First-principles data

Q: What does r²SCAN+D3(BJ) give for SnMgO₂ (Imma) (uniaxial strain ∥ [010]: -1.2%)?
A: The strain energy per atom is 1.653 meV atom⁻¹ and the longitudinal stress in uniaxial tension (+) or compression (−) is -2.703 GPa.

Task: estimate the LAK result for In4PAs3 (R3m) (+1.5% biaxial strain in the (0001) plane).
Answer: strain energy per atom 4.254 meV atom⁻¹ and direction-averaged in-plane stress σ_ip (positive for tension) 1.784 GPa

Q: What does PBEsol give for ordered Sn₀.₁₂₅Si₀.₈₇₅C (P3m1) (uniaxial strain ∥ [0001]: -2%)?
A: The strain energy per atom is 7.030 meV atom⁻¹ and the longitudinal stress in uniaxial tension (+) or compression (−) is -10.29 GPa.

Task: estimate the PBE result for Y₂La₄O₉ (C2/m) (+0.8% biaxial strain parallel to (001)).
Answer: strain energy per atom 0.472 meV atom⁻¹ and direction-averaged in-plane stress σ_ip (positive for tension) 0.640 GPa